CrIS (Pmmn, no. 59) / r2SCAN+rVV10 / heat of formation -0.9 eV atom⁻¹
Li2Mg5P2Sr (P4/nmm, no. 129) / r2SCAN meta-GGA / net magnetic moment μ 0.0 μB per atom
AsCsHgRu (P4/nmm, no. 129) / r2SCAN meta-GGA / intrinsic resistivity at 300 K 46 μΩ·cm
Hg2SCN (Cm) / r2SCAN+D4 / min ω_opt(Γ) 20 cm⁻¹ / max. Gamma-point phonon frequency (incl. LO/TO splitting) 2142 cm⁻¹
CuH2K (R-3m, no. 166) / r2SCAN meta-GGA / volume 20 Å³ per atom
WSe4 (Cm) / r2SCAN+D4 / net magnetic moment μ 0.0 μB per atom
BaSi2As2Te2 (Cccm) / r2SCAN meta-GGA / crystallographic density D_x 4.43 g/cc / signed distance to the hull of all other phases (positive above) 138 meV per atom / cohesive energy of the solid 3.66 eV atom⁻¹
Pb4SCl6 (Imm2) / r2SCAN meta-GGA / r2SCAN high-frequency relative permittivity 5.24